Formula & Symmetry & Method & Remark & Result \\
\hline
Sm3Fe5O12 & Ia-3d & HSE & 4f levels left out & computed least direct gap 3.31 eV \\
LaYGaAl & Amm2 & r²SCAN & - & volume 27.0 Å³/atom \\